crystal; symmetry; system; theory; remark; result
Ca₃W₂N₆; I4/mmm; -3.6% biaxial strain in the (001) plane, other dimensions held; r²SCAN; -; lowest q = 0 optical phonon frequency ν_opt (minus sign if imaginary) 73.77 cm^-1
Cu6In2N; Fm-3m; -; HSE06; -; lowest q = 0 optical phonon frequency ν_opt (minus sign if imaginary) 51.85 cm^-1
LiYPtSi; F-43m; -; r²SCAN; -; lowest q = 0 optical phonon frequency ν_opt (minus sign if imaginary) 133.1 cm^-1
KAlSeTe; I2₁2₁2₁; +3.6% uniaxial strain along [010]; GGA-PBEsol; -; "lowest q = 0 optical phonon frequency ν_opt (minus sign if imaginary) 39.44 cm^-1; average high-frequency dielectric constant 5.321; long-wavelength refractive index n∞ averaged over polarisation directions 2.307"
Hf₃S₂SeTe₃; R3; -3% biaxial strain in the (0001) plane, other dimensions held; r2SCAN+D3(BJ); -; lowest q = 0 optical phonon frequency ν_opt (minus sign if imaginary) 67.97 cm^-1
BaSr₂MgSi₂O₈; P3̄m1; -; HSE06; -; lowest q = 0 optical phonon frequency ν_opt (minus sign if imaginary) 64.25 cm^-1
W₂TiSi₂C₅; R3m; +1% uniaxial strain along [0001]; PET-MAD-S 1.6 (machine-learned potential); -; lowest q = 0 optical phonon frequency ν_opt (minus sign if imaginary) 59.18 cm^-1
Si₃Ge₂Sn; I4̄m2; at 2 GPa; GGA-PBEsol; -; "lowest q = 0 optical phonon frequency ν_opt (minus sign if imaginary) 57.79 cm^-1; Tr(κL)/3 at room temperature 22.03 W/m-K; lattice thermal conductivity perpendicular to the c axis at room temperature 25.89 W/m-K; orientation-averaged phonon thermal conductivity at room temperature for isotopically pure material 24.14 W/m-K"
TiMo₂Al₉; Fmmm; -; r²SCAN; -; lowest q = 0 optical phonon frequency ν_opt (minus sign if imaginary) 98.70 cm^-1
InGa₃N₃As; P3m1; on the lattice of InAl3N3As; GGA-PBEsol; -; lowest q = 0 optical phonon frequency ν_opt (minus sign if imaginary) 49.40 cm^-1
Sc₃MoSn₂N₂; P3m1; -; GGA-PBEsol; -; "lowest q = 0 optical phonon frequency ν_opt (minus sign if imaginary) 66.44 cm^-1; phonon contribution to the basal-plane electrical resistivity at room temperature 17.45 uOhm cm; phonon-limited electrical resistivity ρc at room temperature 137.3 uOhm cm; λep 0.358; conduction-electron mean free path at room temperature 9.090 nm"
Cu₂SnBr₆; R3̄; at 8 GPa; PET-MAD-S 1.6+D3(BJ) (machine-learned potential); -; lowest q = 0 optical phonon frequency ν_opt (minus sign if imaginary) 35.50 cm^-1
KTl2InBr4; P2/m; -; r²SCAN; -; "lowest q = 0 optical phonon frequency ν_opt (minus sign if imaginary) 17.39 cm^-1; average high-frequency dielectric constant 4.190; long-wavelength refractive index n∞ averaged over polarisation directions 2.047"
W₄Rh; I4/m; -; GGA-PBEsol; -; lowest q = 0 optical phonon frequency ν_opt (minus sign if imaginary) 106.1 cm^-1
MgLaZnIn₂; I4mm; -; GGA-PBEsol; -; "lowest q = 0 optical phonon frequency ν_opt (minus sign if imaginary) 69.00 cm^-1; phonon contribution to the basal-plane electrical resistivity at room temperature 16.43 uOhm cm; phonon-limited electrical resistivity ρc at room temperature 56.37 uOhm cm; λep 0.266; conduction-electron mean free path at room temperature 12.00 nm"
Li2CrOCl5; Cm; -; HSE06; -; lowest q = 0 optical phonon frequency ν_opt (minus sign if imaginary) 40.28 cm^-1
ordered Cd₀.₇₅Hg₀.₂₅Te; R3m; -; SG4; -; lowest q = 0 optical phonon frequency ν_opt (minus sign if imaginary) 18.22 cm^-1
α-strontium metasilicate; -; +0.8% biaxial strain in the (100) plane; GGA-PBEsol; -; lowest q = 0 optical phonon frequency ν_opt (minus sign if imaginary) 83.60 cm^-1
YZnAsS; R3̄m; -; HSE06+D3(BJ); -; lowest q = 0 optical phonon frequency ν_opt (minus sign if imaginary) 63.44 cm^-1
WRu₃Al₂; P4/mmm; +2% biaxial strain in the (100) plane; GGA-PBEsol; -; lowest q = 0 optical phonon frequency ν_opt (minus sign if imaginary) 105.2 cm^-1
Pd₃Cu; Pmmm; -; GGA-PBEsol; -; "lowest q = 0 optical phonon frequency ν_opt (minus sign if imaginary) 95.63 cm^-1; λep 0.389; conduction-electron mean free path at room temperature 8.292 nm"
ordered Fr₃SeI₀.₅Br₀.₅; P6̄m2; -; r²SCAN; -; "lowest q = 0 optical phonon frequency ν_opt (minus sign if imaginary) -26.95 cm^-1; average high-frequency dielectric constant 3.149; long-wavelength refractive index n∞ averaged over polarisation directions 1.775"
powellite (calcium molybdate); -; +1.5% uniaxial strain along [110]; GGA-PBEsol; -; lowest q = 0 optical phonon frequency ν_opt (minus sign if imaginary) 106.6 cm^-1
Mg2Ni3Si; R-3m; -; LDA; -; lowest q = 0 optical phonon frequency ν_opt (minus sign if imaginary) 131.2 cm^-1
Sc2SiGeSe6; R3; -4.5% biaxial strain in the (0001) plane; r2SCAN+D3(BJ); -; lowest q = 0 optical phonon frequency ν_opt (minus sign if imaginary) 90.63 cm^-1
In₂Al₄N₃As₃; P3m1; -; MACE-MPA-0 (machine-learned potential); -; lowest q = 0 optical phonon frequency ν_opt (minus sign if imaginary) 36.10 cm^-1
TaV₂SiC₄; P3m1; -; GGA-PBEsol; -; lowest q = 0 optical phonon frequency ν_opt (minus sign if imaginary) 73.87 cm^-1
CaAg2Ge; R-3m; -; GGA-PBEsol; -; lowest q = 0 optical phonon frequency ν_opt (minus sign if imaginary) -48.11 cm^-1
Fr2CdH4; I4/mmm; +1.8% shear strain between [001] and [110]; PET-MAD-S 1.6+D3(BJ) (machine-learned potential); doubtful: it relaxed to a cell whose proportions differ from the given one's by over 8%; lowest q = 0 optical phonon frequency ν_opt (minus sign if imaginary) -62.90 cm^-1
CaBa4Se3S2; Cm; -; r²SCAN; -; "lowest q = 0 optical phonon frequency ν_opt (minus sign if imaginary) -73.53 cm^-1; average high-frequency dielectric constant 4.681; long-wavelength refractive index n∞ averaged over polarisation directions 2.164"
ScPbO₂Cl; I4mm; -; SevenNet-l3i5 (machine-learned potential); -; lowest q = 0 optical phonon frequency ν_opt (minus sign if imaginary) -74.05 cm^-1
3R-tantalum diselenide; -; +3% shear strain between [1-100] and [11-20]; rev-vdW-DF2; -; lowest q = 0 optical phonon frequency ν_opt (minus sign if imaginary) 134.0 cm^-1